DFT results

- La-Ir-Pt-Ga compound LaIrPtGa2 (Cmme), substitutional tin on the gallium site (5-fold site), 1 in 12: MS-B86bl (remark: doubtful: it includes the strain energy of another functional's geometry) substitution energy 0.5 eV
- PdNi2Si3 (P4mm), Sn substituting for Si (site 1 of 6), 1 in 24: DFT-HSE06 (remark: doubtful: it includes the strain energy of another functional's geometry) substitution energy 1.2 eV
- SrCu4Sn (F-43m), Ag substituting for Cu, 1 in 16: SCAN (remark: doubtful: it includes the strain energy of another functional's geometry) substitution energy -0.1 eV
- HNiOCl (Cm), substitutional palladium on the nickel site, 1 in 9: BEEF-vdW (remark: doubtful: it includes the strain energy of another functional's geometry) substitution energy 1.4 eV
- gallium antimonide, substitutional sodium on the gallium site, 1 in 16: DFT (LDA) (remark: doubtful: it includes the strain energy of another functional's geometry) substitution energy 1.5 eV
- barium strontium tantalum oxide (Ba3SrTa2O9) (P-3m1), substitutional zinc on the tantalum site, 1 in 4: optPBE-vdW (remark: doubtful: it includes the strain energy of another functional's geometry) substitution energy 10.9 eV
- Y-Ni-Al compound Y3NiAl3 (P-1), substitutional copper on the nickel site, 1 in 4: DFT-HSE06 substitution energy 0.6 eV
- A15 Mo3Ge, substitutional hafnium on the molybdenum site, 1 in 24: DFT-PBEsol substitution energy -0.5 eV
- wurtz-stannite HgCu2SiSe4, substitutional iron on the mercury site, 1 in 4: DFT-r2SCAN substitution energy 0.0 eV
- Tl4Br3At (Cmmm), substitutional indium on the thallium site (next to 2 At and 4 Br), 1 in 16: DFT-PBEsol substitution energy 0.4 eV
- rubidium lithium indium fluoride (Rb2LiInF6) (Fm-3m), substitutional potassium on the rubidium site, 1 in 8: r2SCAN+D3(BJ) substitution energy 0.0 eV
- kotoite-type Mn3B2O6, substitutional arsenic on the oxygen site (site 2 of 2), 1 in 24: vdW-DF2 (remark: not the ground state; doubtful: it includes the strain energy of another functional's geometry) substitution energy 5.9 eV